crystal, case, method, remark, C_Q (e²qQ/h) of ⁷¹Ga [MHz]
non-crystalline InGaZnO4, "Ga atom (bonded to 4 O; 2.49 Å from the defect) at interstitial H (charge -1; as a hydroxyl; nearest metals Zn at 2.3 Å, Ga at 2.3 Å, Ga at 2.5 Å, Ga at 2.6 Å and Zn at 2.9 Å)", HSE06 on r2SCAN geometries, "such values missed their lab check; a learned potential made the glass; it may ionize in a larger cell; metals trap two of the electrons, and in HSE06 such forms are almost never as stable as charge +1; the sign means little, as η is near 1", 20.7